{"compound": "wurtzite AlN with Mg on 8.33% of the cation sites and Si on 8.33% of the cation sites", "system": "(0001) film at -1% biaxial strain, one quasi-random Al40Mg4Si4N48 cell", "method": "GGA-PBEsol", "remark": "the same calculation in r2SCAN+rVV10 missed its lab check", "high-frequency dielectric constant perpendicular to the c axis": 4.55, "εzz^∞ (z ∥ c)": 4.81}
{"compound": "wurtzite AlN with Zn on 25% of the cation sites and Ti on 25% of the cation sites", "system": "stress-free, one quasi-random Al24Zn12Ti12N48 cell", "method": "DFT-LDA", "remark": "the same calculation in r2SCAN+rVV10 missed its lab check", "high-frequency dielectric constant perpendicular to the c axis": 6.38, "εzz^∞ (z ∥ c)": 6.76}
{"compound": "wz-Al0.67Sc0.33N with a cation-site Y concentration of 16.7%", "system": "(0001) film, +2% biaxial strain, one Al24Sc16Y8N48 SQS", "method": "GGA-PBEsol", "remark": "the same calculation in r2SCAN+rVV10 missed its lab check", "high-frequency dielectric constant perpendicular to the c axis": 5.99, "εzz^∞ (z ∥ c)": 6.41}
{"compound": "wurtzite Al0.67Sc0.33N co-doped with Zn (8.33% of cation sites) and Ti (8.33% of cation sites)", "system": "zero pressure, one Al24Sc16Ti4Zn4N48 SQS", "method": "r²SCAN+rVV10", "remark": "this method missed its lab check", "high-frequency dielectric constant perpendicular to the c axis": 5.49, "εzz^∞ (z ∥ c)": 5.88}